First-principles data

We ran harmonic transition-state theory on rev-vdW-DF2 on *HCHO → *CH$_2$ + *O on t-WSi$_2$(112) (tetragonal phase, Si-terminated) (remark: this method missed its lab check on barriers; the surface itself rearranges) and found that its 200 °C forward rate constant, log10(k/s⁻¹) is 5.1, its 300 °C forward rate constant, log10(k/s⁻¹) is 6.5, its 400 °C forward rate constant, log10(k/s⁻¹) is 7.5, its base-10 logarithm of the per-site reverse rate constant in s⁻¹ at 300 °C and unit coverages is -1.4 and its log10 of the reactive uptake coefficient per gas-surface collision at T = 300 °C is 0.0.
We ran harmonic transition-state theory on RPBE//rev-vdW-DF2 on cyclo[CCCH$_2$CH$_2$CHCHCHCH$_2$]_ads → cyclo[CCCH$_2$CHCHCHCHCH$_2$]_ads + H_ads at the Al/Ir-terminated IrAl(110) surface and found that its 200 °C forward rate constant, log10(k/s⁻¹) is 6.1, its 300 °C forward rate constant, log10(k/s⁻¹) is 7.4, its 400 °C forward rate constant, log10(k/s⁻¹) is 8.3 and its base-10 logarithm of the per-site reverse rate constant in s⁻¹ at 300 °C and unit coverages is 2.3.
When the reaction Mo(acac)3* + H* → Mo(acac)2* + Hacac* on Mo(110) (Hacac: acetylacetone (enol), acac: acetylacetonate) is calculated with harmonic transition-state theory on RPBE//rev-vdW-DF2 (remark: the saddle is only one stage's, and another may be higher; a much lower path may exist; DFT didn't follow the whole path), the log10 of the forward rate constant in site⁻¹ s⁻¹ at 200 °C and unit coverages is -7.6, the log10 of the forward rate constant in site⁻¹ s⁻¹ at 300 °C and unit coverages is -3.7, the log10 of the forward rate constant in site⁻¹ s⁻¹ at 400 °C and unit coverages is -1.0 and the base-10 logarithm of the per-site reverse rate constant in s⁻¹ at 300 °C and unit coverages is 3.8.
When Ru(CO)$_4$(a) → Ru(CO)$_3$(a) + CO(a) on hydrogen-precovered ruthenium (0001) at 3.9 H nm⁻² (1.02 nm² cell) is calculated with harmonic transition-state theory on RPBE//rev-vdW-DF2 (remark: a ligand is bound by another atom than usual; an adsorbed state may be short-lived; the search may have missed a lower arrangement of the layer; an earlier saddle may be higher; may be too fast, as any rise to the separated fragments isn't counted), the 200 °C forward rate constant, log10(k/s⁻¹) is 13.0, the 300 °C forward rate constant, log10(k/s⁻¹) is 13.1 and the 400 °C forward rate constant, log10(k/s⁻¹) is 13.1.
When the reaction Ir(hfac)* + H* → Ir* + Hhfac* on Ir(211) (Hhfac: hexafluoroacetylacetone (enol), hfac: hexafluoroacetylacetonate) is calculated with harmonic transition-state theory on optB88-vdW//rev-vdW-DF2 (remark: the same calculation in rev-vdW-DF2 missed its lab check on barriers; the saddle is only one stage's, and another may be higher; DFT didn't follow the whole path), the log10 of the forward rate constant in site⁻¹ s⁻¹ at 200 °C and unit coverages is -4.5, the log10 of the forward rate constant in site⁻¹ s⁻¹ at 300 °C and unit coverages is -1.4, the log10 of the forward rate constant in site⁻¹ s⁻¹ at 400 °C and unit coverages is 0.8 and the base-10 logarithm of the per-site reverse rate constant in s⁻¹ at 300 °C and unit coverages is 3.0.
We ran harmonic transition-state theory on optB88-vdW//rev-vdW-DF2 on the SiH$_2$CH$_3$* → SiHCH$_3$* + H* step on ruthenium/silicon-terminated CsCl-type RuSi(110) (remark: the same calculation in rev-vdW-DF2 missed its lab check on barriers) and found that its 200 °C forward rate constant, log10(k/s⁻¹) is 7.0, its 300 °C forward rate constant, log10(k/s⁻¹) is 8.1, its 400 °C forward rate constant, log10(k/s⁻¹) is 9.0 and its base-10 logarithm of the per-site reverse rate constant in s⁻¹ at 300 °C and unit coverages is 10.1.
We ran harmonic transition-state theory on r2SCAN+rVV10//rev-vdW-DF2 on CHOH* dissociation to CH* + OH* on Al$_3$Ta(110)-Al (remark: the same calculation in rev-vdW-DF2 missed its lab check on barriers) and found that its 200 °C forward rate constant, log10(k/s⁻¹) is 12.6, its 300 °C forward rate constant, log10(k/s⁻¹) is 12.7, its 400 °C forward rate constant, log10(k/s⁻¹) is 12.8 and its base-10 logarithm of the per-site reverse rate constant in s⁻¹ at 300 °C and unit coverages is -4.0.
When SiClN(CH$_3$)$_2$* -> SiN(CH$_3$)$_2$* + Cl* on RhSi(011) with the MnP structure, Si-terminated, in the b < a < c setting is calculated with harmonic transition-state theory on r2SCAN+rVV10//rev-vdW-DF2 (remark: the same calculation in rev-vdW-DF2 missed its lab check on barriers; no saddle, as the path falls straight to the products), the 200 °C forward rate constant, log10(k/s⁻¹) is 8.9, the 300 °C forward rate constant, log10(k/s⁻¹) is 9.7, the 400 °C forward rate constant, log10(k/s⁻¹) is 10.3 and the base-10 logarithm of the per-site reverse rate constant in s⁻¹ at 300 °C and unit coverages is 12.9.
When the reaction Mo(N(CH3)2)2(NH)* → Mo(HN(CH3)2)(N(CH3)2)N* on Mo/N-terminated β-Mo2N(001) is calculated with harmonic transition-state theory on RPBE//rev-vdW-DF2, the 200 °C forward rate constant, log10(k/s⁻¹) is 5.8, the 300 °C forward rate constant, log10(k/s⁻¹) is 7.4, the 400 °C forward rate constant, log10(k/s⁻¹) is 8.5 and the common logarithm of the rate constant of the back reaction in s⁻¹ at 300 °C is 6.9.
When the reaction AlH(Me-amd)* → AlH* + Me-amd* on Al-terminated θ-CuAl2(001) (Me-amd: N,N'-dimethylacetamidinate) is calculated with harmonic transition-state theory on r2SCAN+rVV10//rev-vdW-DF2 (remark: the same calculation in rev-vdW-DF2 missed its lab check on barriers), the 200 °C forward rate constant, log10(k/s⁻¹) is 8.5, the 300 °C forward rate constant, log10(k/s⁻¹) is 9.5, the 400 °C forward rate constant, log10(k/s⁻¹) is 10.3 and the base-10 logarithm of the per-site reverse rate constant in s⁻¹ at 300 °C and unit coverages is 8.1.
We ran harmonic transition-state theory on rev-vdW-DF2 on the reaction CoCp2* + O* → Co(cyclo[CCHCHCHCH])(Cp)* + OH* on Co(0001) (remark: this method missed its lab check on barriers) and found that its log10 of the forward rate constant in site⁻¹ s⁻¹ at 200 °C and unit coverages is 5.3, its log10 of the forward rate constant in site⁻¹ s⁻¹ at 300 °C and unit coverages is 6.5, its log10 of the forward rate constant in site⁻¹ s⁻¹ at 400 °C and unit coverages is 7.4 and its base-10 logarithm of the per-site reverse rate constant in s⁻¹ at 300 °C and unit coverages is -5.1.
When the reaction cyclo[CH(SiH2)CHCHCHCH]* → (Cp)* + SiH2* on Si-terminated tetragonal MoSi2(112) is calculated with harmonic transition-state theory on rev-vdW-DF2 (remark: this method missed its lab check on barriers; the surface itself rearranges; no saddle, as the path falls straight to the products), the 200 °C forward rate constant, log10(k/s⁻¹) is 4.4, the 300 °C forward rate constant, log10(k/s⁻¹) is 6.3, the 400 °C forward rate constant, log10(k/s⁻¹) is 7.7 and the base-10 logarithm of the per-site reverse rate constant in s⁻¹ at 300 °C and unit coverages is 7.9.
We ran harmonic transition-state theory on RPBE//rev-vdW-DF2 on Al(CH$_3$)* + H* → Al* + CH$_4$* on the W(110) surface and found that its log10 of the forward rate constant in site⁻¹ s⁻¹ at 200 °C and unit coverages is -8.6, its log10 of the forward rate constant in site⁻¹ s⁻¹ at 300 °C and unit coverages is -4.9, its log10 of the forward rate constant in site⁻¹ s⁻¹ at 400 °C and unit coverages is -2.2 and its base-10 logarithm of the per-site reverse rate constant in s⁻¹ at 300 °C and unit coverages is 1.0.
When the reaction SiCl2SiCl3* → SiCl3* + SiCl2* on Si-terminated TaSi2(10-12) is calculated with harmonic transition-state theory on optB88-vdW//rev-vdW-DF2 (remark: the same calculation in rev-vdW-DF2 missed its lab check on barriers), the 200 °C forward rate constant, log10(k/s⁻¹) is 6.0, the 300 °C forward rate constant, log10(k/s⁻¹) is 7.1, the 400 °C forward rate constant, log10(k/s⁻¹) is 7.9 and the base-10 logarithm of the per-site reverse rate constant in s⁻¹ at 300 °C and unit coverages is 4.4.
When CH$_2$NC(ads) → CHNC(ads) + H(ads) on Ni-terminated δ-Ni$_2$Si(100) (axes b < a < c) is calculated with harmonic transition-state theory on r2SCAN+rVV10//rev-vdW-DF2 (remark: the same calculation in rev-vdW-DF2 missed its lab check on barriers), the 200 °C forward rate constant, log10(k/s⁻¹) is 5.1, the 300 °C forward rate constant, log10(k/s⁻¹) is 6.4, the 400 °C forward rate constant, log10(k/s⁻¹) is 7.3 and the base-10 logarithm of the per-site reverse rate constant in s⁻¹ at 300 °C and unit coverages is 10.4.
When Ta(CH$_3$OH)(CH$_3$O)$_2$(NH)* dissociation into Ta(CH$_3$O)$_2$(NH)* + CH$_3$OH* on the nitrogen-terminated (10$\bar{1}$1) surface of ε-TaN is calculated with harmonic transition-state theory on r2SCAN+rVV10//rev-vdW-DF2 (remark: the same calculation in rev-vdW-DF2 missed its lab check on barriers), the 200 °C forward rate constant, log10(k/s⁻¹) is 7.9, the 300 °C forward rate constant, log10(k/s⁻¹) is 9.1, the 400 °C forward rate constant, log10(k/s⁻¹) is 9.8 and the base-10 logarithm of the per-site reverse rate constant in s⁻¹ at 300 °C and unit coverages is 1.8.
We ran harmonic transition-state theory on rev-vdW-DF2 on the reaction Al(CH3CH(CH2)CH3)2(CH3)* → Al(CH3CH(CH2)CH3)2* + CH3* on Al-terminated γ-TiAl(110) (remark: this method missed its lab check on barriers) and found that its 200 °C forward rate constant, log10(k/s⁻¹) is 12.5, its 300 °C forward rate constant, log10(k/s⁻¹) is 12.6, its 400 °C forward rate constant, log10(k/s⁻¹) is 12.6, its base-10 logarithm of the per-site reverse rate constant in s⁻¹ at 300 °C and unit coverages is 9.9 and its log10 of the reactive uptake coefficient per gas-surface collision at T = 300 °C is 0.0.
We ran harmonic transition-state theory on r2SCAN+rVV10//rev-vdW-DF2 on the reaction RhCl(CO)2* → Rh(CO)2* + Cl* on Rh(111) precovered with 7.9 CO per nm² (1.01 nm² cell) (remark: the same calculation in rev-vdW-DF2 missed its lab check on clean surfaces' barriers; an adsorbed state may be short-lived; the barrier may be too high, as the path starts above the reactants' lowest state; the layer rearranges into a higher form than its reference, and a lower one may exist; the slab's lower magnetic state isn't used; may be too fast, as any rise to the separated fragments isn't counted) and found that its 200 °C forward rate constant, log10(k/s⁻¹) is 7.4, its 300 °C forward rate constant, log10(k/s⁻¹) is 8.5 and its 400 °C forward rate constant, log10(k/s⁻¹) is 9.2.
When the reaction Co(CH3)Cl* → CoCl* + CH3* on Al/Co-terminated CoAl(110) is calculated with harmonic transition-state theory on optB88-vdW//rev-vdW-DF2 (remark: the same calculation in rev-vdW-DF2 missed its lab check on barriers), the 200 °C forward rate constant, log10(k/s⁻¹) is 12.7, the 300 °C forward rate constant, log10(k/s⁻¹) is 12.9 and the 400 °C forward rate constant, log10(k/s⁻¹) is 13.1.
We ran harmonic transition-state theory on RPBE//rev-vdW-DF2 on HCHO* dissociation into CH$_2$* + O* on ScSi(010) (Sc/Si termination, c < a < b setting) and found that its 200 °C forward rate constant, log10(k/s⁻¹) is 0.2, its 300 °C forward rate constant, log10(k/s⁻¹) is 2.5, its 400 °C forward rate constant, log10(k/s⁻¹) is 4.1 and its log10 of the reactive uptake coefficient per gas-surface collision at T = 300 °C is -0.6.
We ran harmonic transition-state theory on r2SCAN+rVV10//rev-vdW-DF2 on the reaction Al(CH2CHCH2)(C2H5)2* → Al(C2H5)2* + CH2CHCH2* on Al/Ni-terminated NiAl(110) (remark: the same calculation in rev-vdW-DF2 missed its lab check on barriers) and found that its 200 °C forward rate constant, log10(k/s⁻¹) is 11.0, its 300 °C forward rate constant, log10(k/s⁻¹) is 11.4, its 400 °C forward rate constant, log10(k/s⁻¹) is 11.6, its base-10 logarithm of the per-site reverse rate constant in s⁻¹ at 300 °C and unit coverages is 9.0 and its log10 of the reactive uptake coefficient per gas-surface collision at T = 300 °C is 0.0.
When the reaction CN* → C* + N* on Si/Ti-terminated C54-TiSi2(131) (axes a < b < c) is calculated with harmonic transition-state theory on rev-vdW-DF2 (remark: this method missed its lab check on barriers), the 200 °C forward rate constant, log10(k/s⁻¹) is -1.7, the 300 °C forward rate constant, log10(k/s⁻¹) is 0.9 and the 400 °C forward rate constant, log10(k/s⁻¹) is 2.7.
We ran harmonic transition-state theory on rev-vdW-DF2 on the reaction Ti(N(CH3)2)(NH3)* → Ti(N(CH3)2)(NH2)* + H* on N/Ti-terminated TiN(100) (remark: this method missed its lab check on barriers; the barrier may be too low, as DFT didn't follow the whole path) and found that its 200 °C forward rate constant, log10(k/s⁻¹) is 10.1, its 300 °C forward rate constant, log10(k/s⁻¹) is 10.6, its 400 °C forward rate constant, log10(k/s⁻¹) is 10.9 and its base-10 logarithm of the per-site reverse rate constant in s⁻¹ at 300 °C and unit coverages is 3.5.